Simulation summary

Calculations on the (100) facet of Au₂Ag (space group #62) (5.8 Å film) with DFT (LDA) (remark: doubtful: it includes the strain energy of another functional's geometry) yield a surface formation energy of 1.40 J m-2.
With DFT-r2SCAN, we obtain for the (0001) facet of PdNi₂Sn₄ (space group #166) (8.9 Å film) a work function of 4.03 eV.
Calculations on the (110) facet of ordered MgSe₀.₅Te₀.₅ (space group #122) (4.4 Å film) with DFT-r2SCAN yield a surface formation energy of 0.38 J m-2.
With DFT-r2SCAN, we obtain for the (110) surface of Pd2Si (space group Fm-3m) (12.0 Å film) a density of states within about 0.2 eV of the Fermi energy of 0.321 states/eV per atom.